Simulation summary

crystal  space group  functional  average volume per atom [Å^3/atom]
Cd2Zn2Te3Se  R3m  Stillinger-Weber (force field)  29.6